Calculated properties

sapphire (aluminum oxide), germanium-on-aluminum substitution neighboring a vacant aluminum site, charge -1, spin 1/2, about C1 symmetry, nucleus: Al with 6 O at 1.83 to 1.96 Å, 1.87 Å from the atom with the most spin | PBEsol on HSE06 geometries (remark: the isotropic part lacks core polarization) | isotropic ²⁷Al hyperfine coupling a -18.8 MHz | axial ²⁷Al hyperfine coupling b (A∥ = a + 2b) 0.92 MHz
HfZrO4 (Pc), Al on Hf's site, polar orthorhombic phase, Hf and Zr in alternate (001) planes, charge 0, spin 1/2, about C1 symmetry, nucleus: Al with 6 O at 1.90 to 2.00 Å, part of the defect, 1.97 Å from the atom with the most spin | HSE06 (remark: a lower, rearranged state exists; the isotropic part lacks core polarization) | isotropic ²⁷Al hyperfine coupling a -24.8 MHz | axial ²⁷Al hyperfine coupling b (A∥ = a + 2b) 0.94 MHz
wurtzite aluminum nitride, carbon-on-nitrogen substitution, charge +2, spin 1/2, about Cs symmetry, nucleus: Al with 3 N at 1.81 Å and 1 C at 2.00 Å, 2.0 Å from the atom with the most spin | PBEsol on HSE06 geometries (remark: this charge is never the stable one; the ground state is unsure; the isotropic part lacks core polarization) | isotropic ²⁷Al hyperfine coupling a -9.42 MHz | axial ²⁷Al hyperfine coupling b (A∥ = a + 2b) 0.79 MHz
rutile stannic oxide, aluminum-on-tin substitution, charge 0, spin 1/2, about C2v symmetry, nucleus: Al with 6 O at 1.85 to 2.12 Å, part of the defect, 2.12 Å from the atom with the most spin | DD-PBE0 on HSE06 geometries (remark: the isotropic part lacks core polarization) | isotropic ²⁷Al hyperfine coupling a -11.5 MHz | axial ²⁷Al hyperfine coupling b (A∥ = a + 2b) 0.90 MHz